At the r2SCAN level, AcNi2As2 (I4/mmm, tetragonal) shows an E_form of -0.84 eV atom⁻¹.
At the r2SCAN+U+rVV10 level, vanadium trifluoride (VF3) (Imma, orthorhombic) shows an E_form of -3.17 eV atom⁻¹. In the lab, VF3 (R-3c) shows a formation enthalpy of -1297 kJ/mol, or -3.3606 eV/atom (298.15 K).
According to r2SCAN+rVV10, Hf2RhIrBi2 (P-4m2, tetragonal) has an E_form of -0.72 eV atom⁻¹.
According to r2SCAN+U, Tl2VF6 (C2/m) has an E_form of -2.64 eV atom⁻¹.